Formula	Space group	Method	DOS within ~0.4 eV of EF [states/eV per atom]
La₂Zn₃Ga₂	No. 12	HSE12	0.419